| Crystal | Symmetry | Method | Calculated band gap in the presence of spin-orbit coupling [eV] |
|---|---|---|---|
| Ag4Au5Al intermetallic | P4/mmm | DFT (r2SCAN) | 0.00 |